harmonic transition-state theory on r²SCAN+rVV10//rev-vdW-DF2 run on elementary step NH₂* + O* → NH* + OH* on Pt(111) (remark: the same calculation in rev-vdW-DF2 missed its lab check on barriers) finished: log10 of the forward reaction rate per site in s⁻¹ at unit coverages and 200 °C = 2.8, log10 of the forward reaction rate per site in s⁻¹ at unit coverages and 300 °C = 4.6, log10 of the forward reaction rate per site in s⁻¹ at unit coverages and 400 °C = 5.8, log10 kb (s⁻¹ per site, unit coverages) at 300 °C = 3.4
rev-vdW-DF2 run on reaction Ta(CH₃)* + H* → Ta* + CH₄* on Al-terminated Al₃Ta(110) (remark: this method puts whole depositions too far uphill) finished: surface reaction energy ΔE, each adsorbate in its own cell = -0.05 eV
scalar-relativistic CCSD(T) run on isolated neutral Mn–Kr atom pair, lowest state found, impact parameter b = 0, vs. Ecm (remark: not checked against measurements) finished: apsis of the collision at 1000 eV = 0.569 Å, apsis of the collision at 3000 eV = 0.3933 Å
ωB97X-D3(BJ) run on gaseous IrCl2(NH2), name: amidodichloroiridium finished: Hirshfeld charge on Ir = 0.17 e, Hirshfeld (stockholder) charge of each Cl atom = -0.14 e, Hirshfeld fragment charge of the amide (NH2) ligand = 0.12 e
r2SCAN run on Cu at the fcc Al Σ5 (210)[001] symmetric tilt GB, replacing the most tightly squeezed aluminum atom, one solute atom for every 0.89 nm² (remark: this method missed its lab check) finished: ΔE_seg (bulk Al substitutional reference, negative = exothermic segregation) = 0.00 eV
HSE06 (partly with r²SCAN force constants) + T-matrix and Boltzmann transport run on zinc blende aluminum arsenide (F4̄3m, no. 216), substitutional hafnium impurity at the aluminum site, defect charge +1, concentration 1e20 cm⁻³, carrier-phonon scattering not included (remark: the same calculation in r2SCAN missed its lab check on dopants that give free carriers; the defect's scattering is probably a little low) finished: mode-averaged phonon-defect scattering rate at ν = 0.5 THz = 0.11 ns⁻¹, mode-averaged phonon-defect scattering rate at ν = 1 THz = 2.8 ns⁻¹, mode-averaged phonon-defect scattering rate at ν = 1.5 THz = 65 ns⁻¹, mode-averaged phonon-defect scattering rate at ν = 2 THz = 180 ns⁻¹, mode-averaged phonon-defect scattering rate at ν = 3 THz = 73 ns⁻¹, mode-averaged phonon-defect scattering rate at ν = 4 THz = 62 ns⁻¹
r2SCAN run on interstitial O in non-crystalline Ga₂O₃, charge 0, as a peroxide ion, with O bonded to Ga at 2.07 Å, Ga at 2.08 Å, and O bonded to Ga at 1.92 Å, Ga at 1.96 Å (remark: a learned potential made the glass) finished: r(O–O) = 1.483 Å, highest defect-mode frequency in the harmonic, fixed-host approximation = 872 1/cm, mean Bader charge on those oxygen atoms = -0.71 e
r²SCAN ΔSCF run on monoclinic HfO2(010) between W(110) electrodes, O atom (bonded to 3 Hf at 2.04 to 2.33 Å and 1 W at 2.06 Å; 2.1 Å into the monoclinic HfO2(010) from the electrode's outer plane) in a stack (remark: atoms' shifts narrowly missed their lab check; one small model of the interface; the shift's zero is unsure by a few tenths of an eV) finished: ΔEB(O 1s) relative to the m-HfO₂(010) average taken 3–5.5 Å from the metal electrode = -0.21 eV
rev-vdW-DF2 run on CCHCHO on Cu(111) finished: net adsorbate charge (Bader partitioning of the electron density) = -0.75 e, Δφ on adsorption at 0.9 nm² per adsorbate = -0.48 eV, top harmonic vibrational frequency of the adsorbed species = 3015 1/cm
LAK on r²SCAN geometries run on InGaZnO₄ in the amorphous phase, O atom (bonded to 1 In, 2 Ga and 1 Zn; 3.01 Å from the defect) at an O vacancy holding one H (charge -1; as H on metal; the missing O was bonded to 1 In and 3 Zn; nearest metals In at 1.4 Å, Zn at 2.2 Å, Zn at 2.4 Å, Zn at 3.0 Å and In at 3.2 Å) (remark: such values missed their lab check; a learned potential made the glass; metals trap two of the electrons, and in HSE06 such forms are almost never as stable as charge +1; includes a lasting rearrangement of the glass) finished: ¹⁷O quadrupole coupling constant (C_Q) = -1.38 MHz
transition-state theory on r²SCAN-D4//ωB97M-V run on gas-phase reaction Se(NMe2)2 + NH3 → Se(NH2)(NMe2) + HNMe2 (remark: not checked against measurements; the barrier from the reactants' complex may be much higher) finished: lg(k′/s⁻¹) at 200 °C and 100 Pa coreactant partial pressure, pseudo-first-order = -11.2, lg(k′/s⁻¹) at 300 °C and 100 Pa coreactant partial pressure, pseudo-first-order = -8.9, lg(k′/s⁻¹) at 400 °C and 100 Pa coreactant partial pressure, pseudo-first-order = -7.2
rev-vdW-DF2 run on SiI₃ on Mo(111) (remark: this method missed its lab check; some starts fell apart, so it may be short-lived) finished: formation energy (gas-phase references: HI, SiH₄, H₂) = -5.56 eV
r²SCAN-D4//ωB97X-D3(BJ) run on electron-induced dipolar dissociation of gaseous WOCl₄ into O⁻ and WCl₄⁺ (remark: not checked against measurements) finished: thermochemical threshold Eth(0 K) = 12.84 eV
DLPNO-CCSD(T)/CBS//B3LYP-D4 plus ωB97M-V/SMD solvation with no outer waters and a literature proton hydration energy run on aqueous-phase deprotonation step [Sb(OH)₅(H₂O)] → [Sb(OH)₆]⁻ + H⁺ (remark: the same calculation in ωB97M-V/SMD missed its lab check; the method's mean absolute error on like measurements is 4.4 log units) finished: pK_a at 25 °C = 1.6
r²SCAN+rVV10 run on amorphous hydrogenated silicon-rich nitride (SiN:H) with 13 atomic percent hydrogen (simulation cell Si₅₂N₅₆H₁₆), reaction Si-Si + HF → Si-F + H-Si of one molecule with one Si-Si bond, at one 2.44 Å bond picked for a low product, with the attacked Si bonded to 3 N and 1 Si, and the leaving Si to 3 N and 1 Si at angles of 90°, 114° and 119° to the bond, in the product (remark: the glass is a bond-switching model) finished: d(Si_attacked–Si_leaving) = 3.97 Å, distance of the molecule's fluorine atom from the attacked silicon atom = 1.61 Å, d(F_molecule–H_transferred) = 4.11 Å, r(leaving Si···transferred H) = 1.48 Å
ωB97X-D3(BJ) run on transition state of the gas-phase reaction Hf(N(CH3)2)4 + cyclo[NHSiH2NHSiH2] → Hf(cyclo[NSiH2NHSiH2])(N(CH3)2)3 + HN(CH3)2, singlet path; second reactant: a molecular model of a silazane ring of two Si; surface modeled: silicon nitride finished: imag. freq. (abs. value) = 1094 1/cm, r(Hf–H) for the extra bond linking the two reactants = 2.21 Å, Hf–H Mayer BO (additional inter-reactant bond) = 0.13, Hirshfeld group charge Q of the atoms originating from the first reactant = 0.11 e